DFT results

[PET-MAD-S 1.6 (machine-learned potential)] BBrCl4La4 (space group C2/m): polycrystalline shear modulus in the Voigt-Reuss-Hill approximation = 12.55 GPa, Hill-averaged Young's modulus = 31.90 GPa, ν (Hill average) = 0.271, isotropic aggregate VP = 3.072 km/s, aggregate shear-wave velocity VS = 1.721 km/s, elastic-constant Debye temperature TD = 181.8 K
[SevenNet-0+D3(BJ) (machine-learned potential)] Mg4O7Zn3 (space group I4/mmm): polycrystalline shear modulus in the Voigt-Reuss-Hill approximation = 81.09 GPa, Hill-averaged Young's modulus = 208.4 GPa, elastic modulus C11 = 280.1 GPa, elastic modulus C12 = 91.33 GPa, elastic modulus C13 = 115.5 GPa, elastic modulus C33 = 247.9 GPa
[PET-MAD-S 1.6+D3(BJ) (machine-learned potential)] GeSeTe3Zr (space group Cmc21): polycrystalline shear modulus in the Voigt-Reuss-Hill approximation = 16.39 GPa, Hill-averaged Young's modulus = 39.89 GPa, ν (Hill average) = 0.217
[r2SCAN] Ca2Se4Si (space group Cmmm): polycrystalline shear modulus in the Voigt-Reuss-Hill approximation = 28.06 GPa, Hill-averaged Young's modulus = 69.48 GPa, ν (Hill average) = 0.238, isotropic aggregate VP = 4.697 km/s, aggregate shear-wave velocity VS = 2.754 km/s, elastic-constant Debye temperature TD = 302.3 K
[PET-MAD-S 1.6 (machine-learned potential)] Au2InSb (space group R-3m): polycrystalline shear modulus in the Voigt-Reuss-Hill approximation = 11.83 GPa, Hill-averaged Young's modulus = 33.84 GPa, elastic modulus C11 = 111.3 GPa, elastic modulus C12 = 69.78 GPa, elastic modulus C13 = 71.17 GPa, elastic modulus C33 = 85.83 GPa
[MACE-MPA-0 (machine-learned potential)] GaNaSe2 (space group I-42d): polycrystalline shear modulus in the Voigt-Reuss-Hill approximation = 8.25 GPa, Hill-averaged Young's modulus = 22.55 GPa, elastic modulus C11 = 60.74 GPa, elastic modulus C12 = 21.95 GPa, elastic modulus C13 = 24.62 GPa, elastic modulus C33 = 23.98 GPa
[PET-OMat-S (machine-learned potential)] MgTe4Y2 (space group C2/m): polycrystalline shear modulus in the Voigt-Reuss-Hill approximation = 16.78 GPa, Hill-averaged Young's modulus = 42.85 GPa, ν (Hill average) = 0.277, isotropic aggregate VP = 3.248 km/s, aggregate shear-wave velocity VS = 1.804 km/s, elastic-constant Debye temperature TD = 186.9 K
[PBEsol] BiIrSb (space group P21/c): polycrystalline shear modulus in the Voigt-Reuss-Hill approximation = 63.64 GPa, Hill-averaged Young's modulus = 161.6 GPa, ν (Hill average) = 0.269, isotropic aggregate VP = 4.029 km/s, aggregate shear-wave velocity VS = 2.263 km/s, elastic-constant Debye temperature TD = 262.5 K
[MACE-MPA-0 (machine-learned potential)] FeTa3Zr2 (space group R-3m): polycrystalline shear modulus in the Voigt-Reuss-Hill approximation = 56.00 GPa, Hill-averaged Young's modulus = 148.5 GPa, elastic modulus C11 = 228.9 GPa, elastic modulus C12 = 100.7 GPa, elastic modulus C13 = 108.7 GPa, elastic modulus C33 = 191.0 GPa
[SevenNet-0 (machine-learned potential)] Sc3HfTi4N8 (space group C2/m): polycrystalline shear modulus in the Voigt-Reuss-Hill approximation = 115.6 GPa, Hill-averaged Young's modulus = 299.9 GPa, maximum zone-centre vibrational frequency of the computational cell = 611.9 cm^-1, enthalpy of mixing ΔH_mix from the R-3m end members Sc3Hf5N8 and Sc3Ti5N8 = -0.794 meV/atom, ν (Hill average) = 0.298, isotropic aggregate VP = 8.145 km/s
[SevenNet-0 (machine-learned potential)] CoPt4V5 (space group P4/mmm): polycrystalline shear modulus in the Voigt-Reuss-Hill approximation = 64.07 GPa, Hill-averaged Young's modulus = 177.4 GPa, elastic modulus C11 = 303.7 GPa, elastic modulus C12 = 221.8 GPa, elastic modulus C13 = 226.4 GPa, elastic modulus C33 = 353.5 GPa
[MACE-MPA-0 (machine-learned potential)] Mo3Nb2 (space group R-3m): polycrystalline shear modulus in the Voigt-Reuss-Hill approximation = 89.86 GPa, Hill-averaged Young's modulus = 242.8 GPa, elastic modulus C11 = 387.0 GPa, elastic modulus C12 = 201.8 GPa, elastic modulus C13 = 229.4 GPa, elastic modulus C33 = 348.8 GPa
[SevenNet-0 (machine-learned potential)] Ca4O5Sr (space group C2/m): polycrystalline shear modulus in the Voigt-Reuss-Hill approximation = 64.11 GPa, Hill-averaged Young's modulus = 157.3 GPa, ν (Hill average) = 0.227, isotropic aggregate VP = 7.033 km/s, aggregate shear-wave velocity VS = 4.181 km/s, elastic-constant Debye temperature TD = 560.8 K
[EAM (force field)] CoFe2Pt3 (space group P2/m): polycrystalline shear modulus in the Voigt-Reuss-Hill approximation = 59.86 GPa, Hill-averaged Young's modulus = 164.7 GPa, ν (Hill average) = 0.375, isotropic aggregate VP = 4.292 km/s, aggregate shear-wave velocity VS = 1.917 km/s, elastic-constant Debye temperature TD = 274.9 K
[PET-OMat-S+D3(BJ) (machine-learned potential)] MoSSe2TeW (space group Cm): polycrystalline shear modulus in the Voigt-Reuss-Hill approximation = 30.45 GPa, Hill-averaged Young's modulus = 76.07 GPa, maximum zone-centre vibrational frequency of the computational cell = 389.2 cm^-1, enthalpy of mixing ΔH_mix from the Pm end members WMoSSe3 and WMoSTe3 = -0.859 meV/atom, ν (Hill average) = 0.249
[PET-OMat-S (machine-learned potential)] CGe3Si7Sn (space group Cm): polycrystalline shear modulus in the Voigt-Reuss-Hill approximation = 45.54 GPa, Hill-averaged Young's modulus = 114.2 GPa, maximum zone-centre vibrational frequency of the computational cell = 660.5 cm^-1, enthalpy of mixing ΔH_mix from the Cm end members SnGe4Si7 and SnC4Si7 = 84.13 meV/atom, ν (Hill average) = 0.255, Vickers hardness (empirical model) = 6.876 GPa
[PBEsol] Mg2CdZnO4 (space group P3m1): polycrystalline shear modulus in the Voigt-Reuss-Hill approximation = 31.59 GPa, Hill-averaged Young's modulus = 87.02 GPa, elastic modulus C11 = 163.5 GPa, elastic modulus C12 = 93.79 GPa, elastic modulus C13 = 94.21 GPa
[SevenNet-0 (machine-learned potential)] Pd8In (space group I4/mmm): polycrystalline shear modulus in the Voigt-Reuss-Hill approximation = 33.17 GPa, Hill-averaged Young's modulus = 93.02 GPa, elastic modulus C11 = 220.1 GPa, elastic modulus C12 = 108.2 GPa, elastic modulus C13 = 146.0 GPa, elastic modulus C33 = 184.4 GPa
[PBEsol] CaHgO2 (space group C2/m): polycrystalline shear modulus in the Voigt-Reuss-Hill approximation = 18.37 GPa, Hill-averaged Young's modulus = 50.96 GPa, ν (Hill average) = 0.387, isotropic aggregate VP = 3.865 km/s, aggregate shear-wave velocity VS = 1.661 km/s, elastic-constant Debye temperature TD = 217.3 K
[HSE06] BaO4Pb2Sr (space group Cmmm): polycrystalline shear modulus in the Voigt-Reuss-Hill approximation = 44.65 GPa, Hill-averaged Young's modulus = 115.0 GPa, ν (Hill average) = 0.288, isotropic aggregate VP = 4.337 km/s, aggregate shear-wave velocity VS = 2.366 km/s, elastic-constant Debye temperature TD = 298.1 K
[SevenNet-0 (machine-learned potential)] AgLaO8S2 (space group P-3m1): polycrystalline shear modulus in the Voigt-Reuss-Hill approximation = 5.71 GPa, Hill-averaged Young's modulus = 16.50 GPa, elastic modulus C11 = 70.68 GPa, elastic modulus C12 = 51.95 GPa, elastic modulus C13 = 35.42 GPa, elastic modulus C33 = 65.94 GPa
[SevenNet-l3i5 (machine-learned potential)] MoPd8V2W (space group I4/mmm): polycrystalline shear modulus in the Voigt-Reuss-Hill approximation = 56.67 GPa, Hill-averaged Young's modulus = 156.2 GPa, maximum zone-centre vibrational frequency of the computational cell = 254.4 cm^-1, enthalpy of mixing ΔH_mix from the P4/mmm end members VWPd4 and VMoPd4 = -4.354 meV/atom, ν (Hill average) = 0.378
[PBEsol] In3BN4 (space group P63mc): polycrystalline shear modulus in the Voigt-Reuss-Hill approximation = 77.81 GPa, Hill-averaged Young's modulus = 202.6 GPa, elastic modulus C11 = 266.7 GPa, elastic modulus C12 = 127.9 GPa, elastic modulus C13 = 101.0 GPa
[MACE-MPA-0 (machine-learned potential)] HfO2Ti5Zr2 (space group I4/mmm): polycrystalline shear modulus in the Voigt-Reuss-Hill approximation = 45.53 GPa, Hill-averaged Young's modulus = 121.8 GPa, maximum zone-centre vibrational frequency of the computational cell = 412.4 cm^-1, enthalpy of mixing ΔH_mix from the Pm-3m end members Hf3ZrO and Ti3ZrO = 10.78 meV/atom, ν (Hill average) = 0.338, isotropic aggregate VP = 5.288 km/s
[MACE-MPA-0 (machine-learned potential)] Pd2Sr2Zn3 (space group C2/m): polycrystalline shear modulus in the Voigt-Reuss-Hill approximation = 22.27 GPa, Hill-averaged Young's modulus = 57.55 GPa, ν (Hill average) = 0.292, isotropic aggregate VP = 3.512 km/s, aggregate shear-wave velocity VS = 1.902 km/s, elastic-constant Debye temperature TD = 223.8 K
[PET-OMAD-S (machine-learned potential)] C3Si2Ta (space group I-4m2): polycrystalline shear modulus in the Voigt-Reuss-Hill approximation = 82.39 GPa, Hill-averaged Young's modulus = 218.2 GPa, elastic modulus C11 = 382.1 GPa, elastic modulus C12 = 78.38 GPa, elastic modulus C13 = 151.3 GPa, elastic modulus C33 = 335.8 GPa
[PET-OMAD-S (machine-learned potential)] CsI4MgRb (space group I4mm): polycrystalline shear modulus in the Voigt-Reuss-Hill approximation = 4.06 GPa, Hill-averaged Young's modulus = 10.97 GPa, maximum zone-centre vibrational frequency of the computational cell = 185.4 cm^-1, enthalpy of mixing ΔH_mix from the I4/mmm end members Cs2MgI4 and Rb2MgI4 = 0.644 meV/atom, ν (Hill average) = 0.353, isotropic aggregate VP = 2.087 km/s
[PET-OMat-S (machine-learned potential)] CSc4Se3 (space group I4/mmm): polycrystalline shear modulus in the Voigt-Reuss-Hill approximation = 50.47 GPa, Hill-averaged Young's modulus = 126.0 GPa, elastic modulus C11 = 202.7 GPa, elastic modulus C12 = 31.98 GPa, elastic modulus C13 = 37.39 GPa, elastic modulus C33 = 139.1 GPa
[MACE-MPA-0 (machine-learned potential)] Fe3Co3Ga2 (space group Pmmm): polycrystalline shear modulus in the Voigt-Reuss-Hill approximation = 81.24 GPa, Hill-averaged Young's modulus = 212.5 GPa, ν (Hill average) = 0.308
[GAM] cadmium(II) selenide (CdSe) (space group P42/mnm): polycrystalline shear modulus in the Voigt-Reuss-Hill approximation = 11.68 GPa, Hill-averaged Young's modulus = 31.58 GPa, elastic modulus C11 = 46.17 GPa, elastic modulus C12 = 26.82 GPa, elastic modulus C13 = 28.19 GPa, elastic modulus C33 = 64.61 GPa [experimental value: CdSe (P63mc): shear modulus 15.3 GPa, Young's modulus 42 GPa]
[r2SCAN] strontium tungsten oxide (SrWO4) (space group P2/c) (remark: doubtful: the cell may not be fully relaxed): polycrystalline shear modulus in the Voigt-Reuss-Hill approximation = 31.37 GPa, Hill-averaged Young's modulus = 84.27 GPa
[EAM (force field)] Au3Pd7 (space group C2/m): polycrystalline shear modulus in the Voigt-Reuss-Hill approximation = 40.27 GPa, Hill-averaged Young's modulus = 112.5 GPa, ν (Hill average) = 0.396, isotropic aggregate VP = 4.031 km/s, aggregate shear-wave velocity VS = 1.671 km/s, elastic-constant Debye temperature TD = 226.4 K